1. monoclinic ordered Ga0.25Al0.75 (space group No. 11), (100) facet, 19.9 Å thick: DFT (PBE) average nearest-neighbor distance 2.832 Å, height difference between the highest and lowest nuclei in the film 19.10 Å, shortest interatomic distance 2.810 Å
2. TaSTe (space group F-43m), (001) surface, 16.0 Å film: DFT (PBE) average nearest-neighbor distance 2.567 Å, height difference between the highest and lowest nuclei in the film 14.78 Å, shortest interatomic distance 2.366 Å
3. TiSi, film with its surfaces parallel to the (010) planes, thickness ~8 Å, Mo replacing the outermost Ti atoms: DFT (PBE) average nearest-neighbor distance 2.641 Å, vertical distance between the top and bottom atoms 6.356 Å, minimum distance d_min from a substitution site to any atom in the rest of the slab 2.641 Å
4. tetragonal InAl2Sb3 (space group No. 119), (100) facet, 8.9 Å thick: r2SCAN meta-GGA average nearest-neighbor distance 2.695 Å, height difference between the highest and lowest nuclei in the film 7.337 Å, shortest interatomic distance 2.644 Å
5. ordered Mg0.5Zn0.5O, film with its surfaces parallel to the (110) planes, approx. thickness: 8 Å, orientation: {100} (parent cubic basis), substitution: Hg for outermost Zn: DFT (PBEsol) average nearest-neighbor distance 2.088 Å, vertical distance between the top and bottom atoms 7.889 Å, minimum distance d_min from a substitution site to any atom in the rest of the slab 2.174 Å
6. monoclinic Ag2Al3 (space group No. 12), (001) facet, 10.0 Å thick: DFT (PBE) average nearest-neighbor distance 2.676 Å, height difference between the highest and lowest nuclei in the film 8.266 Å, shortest interatomic distance 2.647 Å
7. Cd2I3Cl (space group R-3m), sheet, 3 layers: r2SCAN+D3(BJ) average nearest-neighbor distance 2.871 Å, vertical distance between the top and bottom atoms 17.23 Å, average spacing between neighboring layers 6.843 Å
8. W (space group Im-3m), (110) surface, 20.1 Å film: DFT (PBEsol) average nearest-neighbor distance 2.702 Å, height difference between the highest and lowest nuclei in the film 17.68 Å, shortest interatomic distance 2.668 Å
9. BiSbSeTe2 (space group R3m), sheet, 2 layers: PBE+D3(BJ) average nearest-neighbor distance 3.012 Å, vertical distance between the top and bottom atoms 17.06 Å, average spacing between neighboring layers 9.908 Å
10. WC-type NbN (space group P-6m2), (11-20) surface, 10.3 Å film: DFT (PBEsol) average nearest-neighbor distance 2.149 Å, height difference between the highest and lowest nuclei in the film 8.602 Å, shortest interatomic distance 2.040 Å
11. trigonal AlBN2 (space group No. 156), (11-20) facet, 7.1 Å thick: DFT (PBE) average nearest-neighbor distance 1.630 Å, height difference between the highest and lowest nuclei in the film 6.370 Å, shortest interatomic distance 1.415 Å
12. tetragonal Mn2NiAu (space group No. 123), (110) facet, 8.3 Å thick: DFT (PBE) average nearest-neighbor distance 2.550 Å, height difference between the highest and lowest nuclei in the film 6.272 Å, shortest interatomic distance 2.390 Å
13. orthorhombic TiNiSi2 (space group No. 59), (001) facet, 14.5 Å thick: DFT (PBEsol) average nearest-neighbor distance 2.356 Å, height difference between the highest and lowest nuclei in the film 12.63 Å, shortest interatomic distance 2.276 Å
14. layered hexagonal AlN, (11-20) facet, 6.6 Å thick: DFT (PBEsol) average nearest-neighbor distance 1.881 Å, height difference between the highest and lowest nuclei in the film 5.034 Å, shortest interatomic distance 1.871 Å
15. rhombohedral Ba2N (space group No. 166), (11-20) facet, 9.9 Å thick: DFT (PBEsol) average nearest-neighbor distance 2.531 Å, height difference between the highest and lowest nuclei in the film 8.243 Å, shortest interatomic distance 2.465 Å
16. tetragonal YNi2Si2 (space group No. 139), (100) facet, 6.0 Å thick: DFT (PBE) average nearest-neighbor distance 2.396 Å, height difference between the highest and lowest nuclei in the film 4.207 Å, shortest interatomic distance 2.221 Å
17. tetragonal SrCaPBr (space group No. 123), (110) facet, 12.3 Å thick: DFT (PBEsol) average nearest-neighbor distance 2.925 Å, height difference between the highest and lowest nuclei in the film 9.368 Å, shortest interatomic distance 2.924 Å
18. In4TeS5, sheet: DFT (PBE) average nearest-neighbor distance 2.627 Å, vertical distance between the top and bottom atoms 6.424 Å, cell parameter a 3.872 Å, lattice parameter b 6.847 Å, average distance d_avg from S to the 3 nearest atoms 2.616 Å, average distance d_avg from Te to the 3 nearest atoms 3.053 Å
19. pyrite-type PdSb2, (111) facet, 11.2 Å thick: DFT (PBEsol) average nearest-neighbor distance 2.665 Å, height difference between the highest and lowest nuclei in the film 10.12 Å, shortest interatomic distance 2.619 Å
20. monoclinic GaAlS3 (space group No. 12), (100) facet, 15.1 Å thick: DFT (PBEsol) average nearest-neighbor distance 2.287 Å, height difference between the highest and lowest nuclei in the film 13.09 Å, shortest interatomic distance 2.235 Å
21. monoclinic Ba2BiTaO6, (010) facet, 12.2 Å thick: r2SCAN meta-GGA average nearest-neighbor distance 2.128 Å, height difference between the highest and lowest nuclei in the film 11.34 Å, shortest interatomic distance 1.850 Å
22. TiSi2, film with its surfaces parallel to the (001) planes, thickness ~7 Å, Ta replacing the outermost Si atoms: DFT (PBEsol) average nearest-neighbor distance 2.578 Å, vertical distance between the top and bottom atoms 6.245 Å, minimum distance d_min from a substitution site to any atom in the rest of the slab 2.644 Å
23. tetragonal ZnI2 (space group No. 137), nanosheet, 2-layer: r2SCAN+D3(BJ) average nearest-neighbor distance 2.623 Å, vertical distance between the top and bottom atoms 9.520 Å, average spacing between neighboring layers 6.304 Å
24. tetragonal ScAu2 (space group No. 139), (001) facet, 4.4 Å thick: DFT (PBE) average nearest-neighbor distance 2.934 Å, height difference between the highest and lowest nuclei in the film 2.987 Å, shortest interatomic distance 2.934 Å
25. anti-CdCl2-type Y2C, (11-20) facet, 7.2 Å thick: DFT (PBE) average nearest-neighbor distance 2.291 Å, height difference between the highest and lowest nuclei in the film 5.374 Å, shortest interatomic distance 2.285 Å
26. trigonal Li2SnN2 (space group No. 164), (11-20) facet, 4.9 Å thick: DFT (PBEsol) average nearest-neighbor distance 2.066 Å, height difference between the highest and lowest nuclei in the film 3.661 Å, shortest interatomic distance 1.992 Å
27. Ag, film with its surfaces parallel to the (0001) planes, thickness ~7 Å, Pd replacing the outermost Ag atoms: DFT (PBEsol) average nearest-neighbor distance 2.785 Å, vertical distance between the top and bottom atoms 4.492 Å, minimum distance d_min from a substitution site to any atom in the rest of the slab 2.785 Å
28. orthorhombic Fe2CoPt (space group No. 63), (001) facet, 4.1 Å thick: DFT (PBEsol) average nearest-neighbor distance 2.404 Å, height difference between the highest and lowest nuclei in the film 2.234 Å, shortest interatomic distance 2.362 Å
29. VGeO4 (space group Cmmm), (010) surface, 9.7 Å film: DFT (PBE) average nearest-neighbor distance 1.868 Å, height difference between the highest and lowest nuclei in the film 8.828 Å, shortest interatomic distance 1.796 Å
30. orthorhombic ordered In0.8Ga0.2Sb (space group No. 44), (100) facet, 6.8 Å thick: DFT (PBEsol) average nearest-neighbor distance 2.757 Å, height difference between the highest and lowest nuclei in the film 5.212 Å, shortest interatomic distance 2.632 Å
31. monoclinic PtPdTe2Se2 (space group No. 6), nanosheet, 2-layer: PBE+D3(BJ) average nearest-neighbor distance 2.587 Å, vertical distance between the top and bottom atoms 7.694 Å, average spacing between neighboring layers 4.974 Å
32. orthorhombic ordered PdGe0.5Si0.5 (space group No. 26), (010) facet, 12.6 Å thick: DFT (PBE) average nearest-neighbor distance 2.465 Å, height difference between the highest and lowest nuclei in the film 11.38 Å, shortest interatomic distance 2.374 Å